Calculations on Ni2S (space group Cmcm, no. 63) (in the Ni2Se lattice) with HSE06 yield a theoretical E_g of 0.00 eV.
With PBEsol, we obtain for magnesite (MgCO3) (at a pressure of 15 GPa) a theoretical E_g of 5.10 eV.
With TM, we obtain for MgTiF6 (space group Fm-3m) (on the lattice of MgHfF6) a theoretical E_g of 4.45 eV.
With HSE06, we obtain for Zr2CuH2 (space group I4/mmm, no. 139) (in the Zr2PdH2 lattice) a theoretical E_g of 0.00 eV.
Calculations on Lu2HfC2 (space group Immm, no. 71) with HSE06 yield a theoretical E_g of 0.00 eV.
Calculations on Sc2HfTe4 (space group Cmmm, no. 65) ((001) biaxial strain, ε = +2%) with r2SCAN yield a theoretical E_g of 0.00 eV.
Calculations on CaMnF6 (space group R-3, no. 148) (-1.5% [0001] uniaxial strain) with HISS yield a theoretical E_g of 6.85 eV.
With HSE06, we obtain for Sr2Au2ZnSi5 (space group Amm2, no. 38) a theoretical E_g of 0.00 eV.
With HISS+SOC, we obtain for In2TeSe (space group Cm, no. 8) (+1% [010] uniaxial strain) a theoretical E_g of 1.24 eV.
With HSE06, we obtain for ZrZnIn2 (space group P4/mmm) (at 1.5 GPa) a theoretical E_g of 0.00 eV.
Calculations on MgCu2GeTe4 (space group I-42m, no. 121) (at a pressure of 2 GPa) with optPBE-vdW (remark: doubtful: the gap is so narrow that the bands may be crossed or inverted) yield a theoretical E_g of 0.05 eV.
Calculations on BaWS4 (space group I41/a, no. 88) with r2SCAN+D3(BJ) yield a theoretical E_g of 1.75 eV.